| formula | case | theory | remark | result |
|---|---|---|---|---|
| methylated a-SiO2 slab modeling SiOCH, bearing 2.8 Si-CH3 groups and 1.4 OH groups per nm² | PCl3 adsorbed, 1.45 nm² surface unit cell | transition-state theory on optB88-vdW//r2SCAN+rVV10 | not checked against measurements; one patch of a glass that a learned potential made; the slab may have a lower form | Arrhenius activation energy of molecular desorption (250 °C) 0.59 eV; log10 of the rate constant of molecular desorption in s⁻¹ (150 °C) 9.0; log10 of the rate constant of molecular desorption in s⁻¹ (250 °C) 10.4; log10 of the rate constant of molecular desorption in s⁻¹ (350 °C) 11.3; log10 of the rate constant of molecular desorption in s⁻¹ (450 °C) 11.9 |
| bare W(110) | bis(diethylamino)silane adsorbed on a full inhibitor layer of aniline (bound by aniline → C6H6N* + ½ H2; 2.0 per nm²), 1.48 nm² cell | transition-state theory on optB88-vdW//r2SCAN+rVV10 | not checked against measurements; with estimated vibrations | Arrhenius activation energy of molecular desorption (250 °C) 1.79 eV; log10 of the rate constant of molecular desorption in s⁻¹ (150 °C) -0.8; log10 of the rate constant of molecular desorption in s⁻¹ (250 °C) 3.2; log10 of the rate constant of molecular desorption in s⁻¹ (350 °C) 6.0 |
| Cu2O(100) with 5.6 bridging OH per nm² (a model of copper's native oxide) | Mo(CO)6 adsorbed, 1.43 nm² cell | transition-state theory on optB88-vdW//r2SCAN+rVV10 | not checked against measurements | Arrhenius activation energy of molecular desorption (250 °C) 0.47 eV; log10 of the rate constant of molecular desorption in s⁻¹ (150 °C) 11.2; log10 of the rate constant of molecular desorption in s⁻¹ (250 °C) 12.2; log10 of the rate constant of molecular desorption in s⁻¹ (350 °C) 12.9 |
| clean TiN(100) | 3-hexyne adsorbed, 1.16 nm² surface unit cell | transition-state theory on r2SCAN+rVV10 | not checked against measurements | Arrhenius activation energy of molecular desorption (250 °C) 1.09 eV; log10 of the prefactor of molecular desorption in s⁻¹ (250 °C) 17.9; log10 of the rate constant of molecular desorption in s⁻¹ (150 °C) 4.8; log10 of the rate constant of molecular desorption in s⁻¹ (250 °C) 7.4; log10 of the rate constant of molecular desorption in s⁻¹ (350 °C) 9.0; log10 of the rate constant of molecular desorption in s⁻¹ (450 °C) 10.2 |
| Mo (110), bare | Si(NCO)4 adsorbed, 1.12 nm² surface unit cell | transition-state theory on r2SCAN+rVV10 | - | Arrhenius activation energy of molecular desorption (250 °C) 5.29 eV; log10 of the prefactor of molecular desorption in s⁻¹ (250 °C) 24.3; log10 of the rate constant of molecular desorption in s⁻¹ (150 °C) -38.8; log10 of the rate constant of molecular desorption in s⁻¹ (250 °C) -26.7; log10 of the rate constant of molecular desorption in s⁻¹ (350 °C) -18.6; log10 of the rate constant of molecular desorption in s⁻¹ (450 °C) -12.7 |
| Ru (0001), bare | trihydrido(trimethylamine)aluminium adsorbed on a full inhibitor layer of aniline (bound by aniline → C6H6N* + ½ H2; 1.9 per nm²), 1.57 nm² surface unit cell | transition-state theory on r2SCAN+rVV10 | not checked against measurements; with estimated vibrations | Arrhenius activation energy of molecular desorption (250 °C) 3.75 eV; log10 of the prefactor of molecular desorption in s⁻¹ (250 °C) 16.9; log10 of the rate constant of molecular desorption in s⁻¹ (150 °C) -27.8; log10 of the rate constant of molecular desorption in s⁻¹ (250 °C) -19.2; log10 of the rate constant of molecular desorption in s⁻¹ (350 °C) -13.4 |
| bare Cu(111) | (cyclopentadienyl)tris(dimethylamido)hafnium adsorbed on a full inhibitor layer of acetic acid (bound by AcOH → C2H3O2* + ½ H2; 6.7 per nm²), less one molecule per cell,, 1.48 nm² cell | transition-state theory on r2SCAN+rVV10 | not checked against measurements; with estimated vibrations | Arrhenius activation energy of molecular desorption (250 °C) 0.64 eV; log10 of the prefactor of molecular desorption in s⁻¹ (250 °C) 19.1; log10 of the rate constant of molecular desorption in s⁻¹ (150 °C) 11.4; log10 of the rate constant of molecular desorption in s⁻¹ (250 °C) 12.9 |
| amorphous Al2O3 with 7.2 OH per nm² | MoCl5 adsorbed on a full inhibitor layer of trichloro(propyl)silane (bound by Si(nPr)Cl3 + H* → SiC3H7Cl2* + HCl; 2.7 per nm²), 1.11 nm² cell | transition-state theory on HSE06-D3(BJ)//r2SCAN+rVV10 | not checked against measurements; one patch of a glass that a learned potential made; the slab has a lower form; with estimated vibrations | Arrhenius activation energy of molecular desorption (400 °C) 0.90 eV; log10 of the rate constant of molecular desorption in s⁻¹ (250 °C) 7.8; log10 of the rate constant of molecular desorption in s⁻¹ (400 °C) 9.8; log10 of the rate constant of molecular desorption in s⁻¹ (550 °C) 11.0 |
| clean (001) surface of C54-TiSi2 | MoO2Cl2 adsorbed on a full inhibitor layer of aniline (bound by aniline → C6H6N* + H*; 4.5 per nm²), less one molecule per cell,, 1.57 nm² surface unit cell | transition-state theory on r2SCAN+rVV10 | not checked against measurements; the slab has a lower form; with estimated vibrations | Arrhenius activation energy of molecular desorption (400 °C) 1.01 eV; log10 of the prefactor of molecular desorption in s⁻¹ (400 °C) 19.2; log10 of the rate constant of molecular desorption in s⁻¹ (250 °C) 9.5; log10 of the rate constant of molecular desorption in s⁻¹ (400 °C) 11.7; log10 of the rate constant of molecular desorption in s⁻¹ (550 °C) 13.0 |
| a-HfO2 with an OH site density of 6.7 sites/nm² | (cyclopentadienyl)tris(dimethylamido)zirconium adsorbed, 1.19 nm² surface unit cell | transition-state theory on HSE06-D3(BJ)//r2SCAN+rVV10 | not checked against measurements; includes a rearrangement of the surface; one patch of a glass that a learned potential made | Arrhenius activation energy of molecular desorption (250 °C) 1.63 eV; log10 of the rate constant of molecular desorption in s⁻¹ (150 °C) 2.9; log10 of the rate constant of molecular desorption in s⁻¹ (250 °C) 6.6; log10 of the rate constant of molecular desorption in s⁻¹ (350 °C) 9.2; log10 of the rate constant of molecular desorption in s⁻¹ (450 °C) 11.0 |
| a-TiO2 with an OH site density of 4.1 sites/nm² | bis(ethylcyclopentadienyl)ruthenium adsorbed on a full inhibitor layer of pyridine (bound by pyridine + H* → C5H6N*; 1.4 per nm²), 1.46 nm² surface unit cell | transition-state theory on HSE06-D3(BJ)//r2SCAN+rVV10 | not checked against measurements; one patch of a glass that a learned potential made; the reference layer relaxed to a lower form; with estimated vibrations | Arrhenius activation energy of molecular desorption (250 °C) 1.01 eV; log10 of the rate constant of molecular desorption in s⁻¹ (150 °C) 6.2; log10 of the rate constant of molecular desorption in s⁻¹ (250 °C) 8.5; log10 of the rate constant of molecular desorption in s⁻¹ (350 °C) 10.0 |
| Si0.5Ge0.5(100), with OH on each dimer's Si and H on its Ge, on alternate sides of the row | (dimethylamino)trimethylsilane adsorbed, 1.22 nm² surface unit cell | transition-state theory on r2SCAN+rVV10 | not checked against measurements; one random arrangement of the alloy | Arrhenius activation energy of molecular desorption (250 °C) 0.77 eV; log10 of the prefactor of molecular desorption in s⁻¹ (250 °C) 18.0; log10 of the rate constant of molecular desorption in s⁻¹ (150 °C) 8.9; log10 of the rate constant of molecular desorption in s⁻¹ (250 °C) 10.6; log10 of the rate constant of molecular desorption in s⁻¹ (350 °C) 11.8; log10 of the rate constant of molecular desorption in s⁻¹ (450 °C) 12.6 |